DFT results

Crystal; Theory; Remark; Penetration barrier through the sheet from the most stable site [eV]
single Mo atom on suspended single-layer GaS with one V_S in the top face; RPBE on r2SCAN+rVV10 geometries; "not checked against measurements; assumes that the spin changes freely"; 4.00